Calculated properties

Within HSE06+rVV10 on r2SCAN+rVV10 geometries, one Mn atom on free-standing monolayer 1H-MoSe2 with two neighbouring empty Se columns (remark: not checked against measurements; the path didn't fully converge; assumes that the spin changes freely; leaving the opening costs more) is found to have a through-plane migration barrier across the sheet from the deepest site of 0.73 eV.

isolated Hf atom on free-standing monolayer 1H-MoS₂ with one Re-for-Mo substitution was studied in r2SCAN+rVV10 (remark: not checked against measurements; a lower state that displaces an atom of the sheet isn't counted), where its through-plane migration barrier across the sheet from the deepest site equals 2.28 eV.

Within HSE06+rVV10 on r2SCAN+rVV10 geometries, one Co atom on defect-free freestanding single-layer 1T-ZrS₂ (remark: not checked against measurements; assumes that the spin changes freely) is found to have a through-plane migration barrier across the sheet from the deepest site of 2.35 eV.

one Zn atom on substrate-free monolayer 1H-MoTe₂ with one vacant Mo site was studied in rev-vdW-DF2 on r2SCAN+rVV10 geometries (remark: not checked against measurements), where its through-plane migration barrier across the sheet from the deepest site equals 1.52 eV.

single Re atom on freestanding 1H-phase WS₂ monolayer with both S atoms removed from each of two neighbouring columns was studied in RPBE on r2SCAN+rVV10 geometries (remark: not checked against measurements; leaving the opening costs more; at its deepest site the atom has taken the place of one W, which it pushed off), where its through-plane migration barrier across the sheet from the deepest site equals 1.88 eV.

Within RPBE on r2SCAN+rVV10 geometries, isolated Hf atom on defective free-standing ML GaS (one V_S, upper face) (remark: not checked against measurements; assumes that the spin changes freely; leaving the opening costs more; a lower state that displaces an atom of the sheet isn't counted) is found to have a through-plane migration barrier across the sheet from the deepest site of 2.63 eV.

isolated Sr atom on defective free-standing ML InSe (one V_Se, upper face) was studied in rev-vdW-DF2 on r2SCAN+rVV10 geometries (remark: not checked against measurements; leaving the opening costs more; a lower state that displaces an atom of the sheet isn't counted), where its through-plane migration barrier across the sheet from the deepest site equals 1.14 eV.

Within HSE06+rVV10 on r2SCAN+rVV10 geometries, one Ta atom on free-standing monolayer 1H-MoSe2 with two neighbouring empty Se columns (remark: not checked against measurements; leaving the opening costs more; at its deepest site the atom has taken the place of one Mo, which it pushed off) is found to have a through-plane migration barrier across the sheet from the deepest site of 0.89 eV.

Within rev-vdW-DF2 on r2SCAN+rVV10 geometries, Mo adatom on a free-standing 1T-PtS₂ monolayer with a nearest-neighbour S divacancy across the layer, one vacancy in the top and one in the bottom face (remark: not checked against measurements; the empty opening is metastable; assumes that the spin changes freely; leaving the opening costs more; at its deepest site the atom has taken the place of one Pt, which it pushed off; a lower state that displaces an atom of the sheet isn't counted) is found to have a through-plane migration barrier across the sheet from the deepest site of 1.17 eV.

one B atom on free-standing pristine monolayer 1H-WSe2 was studied in rev-vdW-DF2 on r2SCAN+rVV10 geometries (remark: r2SCAN+rVV10 missed the one such barrier measured; bonds of the sheet break open; a lower site may be missing; the top is no saddle, but the path's highest minimum; only between two bound sites, not for getting free; partly strain, at r2SCAN+rVV10's lattice constant), where its activation energy for passage through the sheet from the lowest-energy site equals 1.18 eV.

one H atom on free-standing graphene with a divacancy was studied in RPBE-D3(0) on r2SCAN+rVV10 geometries (remark: r2SCAN+rVV10 missed the one such barrier measured; only between two bound sites, not for getting free; leaving the opening costs more; partly strain, at r2SCAN+rVV10's lattice constant; this method shows no barrier at that structure), where its activation energy for passage through the sheet from the lowest-energy site equals -0.03 eV.